First-principles data

[HSE06 hybrid DFT] ordered Sc0.125Al0.875N (space group Cm), argon in an interstitial position (Ar_{i}), ordered alloy: distance from the Ar atom to its nearest neighbour, Al (charge 0) = 2.17 Å